Computed values

Formula, Symmetry, System, Functional, Remark, Result
AgClF, Cmmm, -, r²SCAN, -, density 4.68 g/cm³; energy above competing phases 38 meV/atom; cohesive energy 2.57 eV/atom; states at Fermi level 0.40 per eV per atom
Ti4Ta3V, Im-3m, no spin, r²SCAN, -, shear modulus 18.8 GPa; Young's modulus 54.2 GPa
Fe3Li5O8, "F222, No. 22", -, r2SCAN+U, the magnetic order is undecided, largest atomic moment 3.72 μB; magnetisation 0.42 T; size of the spin polarisation at Fermi level 100 %; lead of parallel spins over the best other order -12 meV per magnetic atom
CsBi2CuSe4, Cmc21, -, GGA-PBE, -, calculated band gap 0.39 eV
Hg2As3Br, "C2/c, No. 15", -, r2SCAN+D3, -, volume 25.5 Å³ per atom
SnMnZr, "P-62m, No. 189", -, r²SCAN, -, magnetic moment 0.97 μB per atom
Heusler GaTaRu2, -, -, r²SCAN, -, formation energy -0.66 eV per atom
CoCuF6, "C2, No. 5", -, r2SCAN+U, -, largest atomic moment 3.17 μB; magnetisation 0.82 T